Formula; System; Functional; Quadrupole coupling eQVzz/h of ¹¹B [MHz]; Field-gradient asymmetry η; Net spin on the atom (in its Voronoi cell) [electrons]; Net s spin on the atom (in its PAW sphere) [electrons]; Net p spin on the atom (in its PAW sphere) [electrons]
cubic boron nitride; point defect V_B, charge -1, spin 1, about Cs symmetry, nucleus: B with 4 N at 1.51 to 1.60 Å, 3.04 Å from the atom with the most spin, mean of 2 alike; hybrid DFT (HSE06); -0.73; 0.45; -0.001; -0.002; -0.005